Computed values

| formula | system | method | remark | Bi 4f core-level shift with respect to Bi_Si in the +1 charge state [eV] |
|---|---|---|---|---|
| c-silicon | Cl_{i}-Bi_{Si} complex, charge 0, atom: Bi with 9 Si at 2.61 to 3.36 Å and 1 Cl at 2.71 Å, part of the defect | HSE06 ΔSCF on r2SCAN geometries | such values missed their lab check, which had only other elements; one k-point can split like atoms by about 0.3 eV; the frozen core may make Bi's shifts too large | -0.99 |